Task: estimate the DFT (PBE) result for a sheet of SnSeTe.
Answer: density of states within about 0.4 eV of the Fermi level 0.360 states/eV per atom

Task: estimate the PET-OMat-S (machine-learned potential) result for the (110) surface of ScInN2 (P4/mmm) (6.9 Å film).
Answer: surface energy 0.9 J/m²

Q: What does PBE+D3(BJ) give for an atomically thin sheet of Nb1 Se2 (P63/mmc, #194) (number of layers: 2)?
A: The cleavage energy is 0.7 J/m².

Task: estimate the DFT (PBEsol) result for Ti1 W1 (Cmmm, #65).
Answer: energy of formation 0.0 eV per atom

Q: What does HSE06 hybrid DFT give for CsGaS2-mC16 (C2/c, #15)?
A: The calculated band gap is 4.1 eV.

Q: What does DFT (PBEsol) give for substitutional Zr on the Ga site in Al3 Ga1 O6 (R3, #146) (site fraction 1/4)?
A: The substitution energy is -0.5 eV.

Task: estimate the DFT-LDA result for Fe1 Pd1 (11-20) (R-3m, #166) (8.1-Å-thick slab).
Answer: density of states within about 0.2 eV of the Fermi level 0.912 states/eV per atom, spin polarisation near the Fermi level -69.73 % and largest spin moment on one atom 3.168 μB

Q: What does r2SCAN+D3(BJ) give for a sheet of 1T-TiSe2 (P-3m1) (1 layer)?
A: The cleavage energy is 0.4 J/m².

Task: estimate the optB86b-vdW result for a neutral Ti monovacancy in tetragonal BaTiO3 (40-atom supercell, elemental reference states) (remark: doubtful: it includes the strain energy of another functional's geometry).
Answer: defect formation energy 14.6 eV

Q: What does DFT (PBEsol) give for a neutral Al monovacancy (site 2 of 3) in Al5 In1 N6 (R3, #146) (24-atom simulation cell)?
A: The calculated widest gap near the Fermi level is 1.815 eV and the calculated gap between filled and empty levels is 0.148 eV.

Q: What does HSE06 hybrid DFT give for Co3 Li2 Nb1 O8 (R-3m, #166)?
A: The calculated widest gap near the Fermi level is 3.639 eV and the calculated gap between filled and empty levels is 3.639 eV.

Task: estimate the DFT (PBEsol) result for C49 HfGe2 (010) (22.1-Å-thick slab).
Answer: work function 4.3 eV